DFT results

compound; system; functional; remark; result
tetragonal (P4mm) PbTiO3(001) sandwiched between short-circuited Cr(001) electrodes; 16 cation planes thick, ending in TiO2 below and PbO above, bcc Cr strained to fit the film, abrupt single-domain model, at the bottom electrode; r2SCAN+rVV10; "this method missed its lab check; carriers spilled into the film in r2SCAN+rVV10, so barriers and fields reflect a pinned band edge, not the interface; sensitive to the k-mesh; includes any change in the interface's bonding"; "n-type Schottky barrier for P away from the electrode relative to P toward it 0.55 eV; effective charge-screening length l_eff 0.028 Å"
Si(100)-(2×1), with one H on each dimer atom; reaction Si-H* + In(acac)3 → Si-In(acac)2* + Hacac (ligand exchange on a hydrogen-ended surface), 1.18 nm² cell; HSE06-D3(BJ)//r2SCAN+rVV10 with a ωB97M-V cluster correction; "not checked against measurements; crowded by its periodic images"; "reaction barrier with respect to the adsorbed initial state 1.93 eV; transition-state energy relative to the separated reactants 1.02 eV; reverse barrier height measured from the adsorbed product state 1.73 eV; overall Ea (max. rise from any state to a later state, incl. desorption) 1.93 eV"
polar orthorhombic (Pca2_1) Hf0.5Zr0.5O2, Ga on 3.12% of cation sites, Sc on 3.12% of cation sites, compensating O vacancies on 1.56% of O sites; stress-free, one quasi-random Hf15Zr15GaScO63 cell; HSE06; not checked against measurements; computed energy gap (counting any defect levels) 5.12 eV
initially bare amorphous InGaZnO4, after adsorbing 3.4 HCl per nm²; 1.16 nm² cell; HSE06//r2SCAN+rVV10; "a rebuilt layer, which a real surface needn't reach; one patch of a glass that a learned potential made"; "E_VBM − E_vac for the upper half of the slab -7.92 eV; CBM of the slab's upper half vs. vacuum -4.65 eV"